DFT results

With transition-state theory on rev-vdW-DF2, we obtain for a single Ga adatom on bare RuAl(110) (remark: the same calculation in r2SCAN+rVV10 missed its lab check on barriers) an adatom hop rate per path along the second-easiest diffusion direction at 25 °C of 0.042 s⁻¹, an adatom hop rate per path along the second-easiest diffusion direction at 100 °C of 27 s⁻¹, an adatom hop rate per path along the second-easiest diffusion direction at 250 °C of 43000 s⁻¹ and an adatom hop rate per path along the second-easiest diffusion direction at 400 °C of 2.6e+06 s⁻¹.